Computed values

1. Al₁₂Co₂Ni (C2/m): DFT-PBEsol (remark: doubtful: the cell and its end members may not have kept one structure) enthalpy of mixing ΔH_mix from the Cmmm end members Al₄Co and Al₄Ni 24.18 meV/atom